DFT results

GaAl6P7 (space group Cm), -1% biaxial strain in the (010) plane by r2SCAN → mean atomic volume 20.2 A^3/atom
Ag2NiSn (space group Pmm2) by SevenNet-l3i5 (machine-learned potential) → VRH shear modulus G 18.58 GPa, Young's modulus (Voigt–Reuss–Hill average) 52.76 GPa
Mg3O4Zn (space group Cmmm), under biaxial strain of -3% in the (001) plane by MACE-MPA-0 (machine-learned potential) (remark: without LO-TO splitting) → highest Γ-point phonon frequency 566 1/cm
Pd3Sn (space group Pm-3m), fixed CoPd3 cell by PBEsol → ν (Hill average) 0.351, longitudinal wave speed c_L in a polycrystal 6.170 km/s, shear sound speed (polycrystalline) 2.955 km/s, Debye temperature derived from elastic moduli 413.4 K
Al4CdCuO8 (space group F-43m) by PBE → largest on-site spin moment 0.597 Bohr magnetons
gallium arsenide (space group P6_3mc), fixed GaP cell by PBE (remark: doubtful) → average electronic part of the relative permittivity 11.73 [experimental value: unstrained GaAs (F-43m): electronic permittivity = 10.92]
GeIn2O7Si (space group Cm), under biaxial strain of -2.4% in the (010) plane by PBE → electron effective mass 0.30 m_0
Nb2Pd3S8 (space group Pbam), under biaxial strain of -2.25% in the (001) plane by rev-vdW-DF2 → calculated energy band gap 0.56 eV
Fe3GaBi (space group R-3m), +0.8% biaxial strain in the (0001) plane by PBE → perpendicular strain ε_⊥ along the (0001) normal -0.457 %
SrCaNbTiO6 (space group F-43m) by WC → near-Fermi-level density of states (DOS, window half-width ≈ 0.2 eV) 0.203 states/eV per atom
Fe2Si2Y (space group I4/mmm) by PBEsol → ρλ figure of merit for c-axis transport 8.069 10⁻¹⁶ Ω m²
LiNaNb2O6 (space group R3), under biaxial strain of -0.8% in the (0001) plane by PET-OMAD-S+D3(BJ) (machine-learned potential) → mean atomic volume 11.4 A^3/atom
CdS2Zn (space group P-4m2), under biaxial strain of -3% in the (001) plane by PBE → energy difference ΔE with respect to the unstrained lattice 9.237 meV atom⁻¹, mean in-plane normal stress in the tension-positive convention -2.086 GPa
GaAl2Sb3 (space group Imm2), -2% uniaxial strain along [010] by AM05 → calculated energy band gap 0.68 eV
iron aluminate (space group Fd-3m), +2% uniaxial deformation along [110], cell otherwise fixed by PBE → avg. NN distance r_NN 1.951 Å, shortest bond length from Al to its first coordination sphere 1.939 Å, distance from aluminum to the furthest atom in its first coordination sphere 1.958 Å
MnO6RbV (space group Imma), under biaxial strain of +0.75% in the (100) plane by LDA → magnetic moment per atom 0.11 Bohr magnetons per atom